Task: estimate the r²SCAN (on a learned potential's structure, lead ang: 30, mesh ang: 30, transmission mesh ang: 130) result for W Σ3(111) GB + Cl (interstitial, site 3).
Answer: RA 2.006 fΩ m²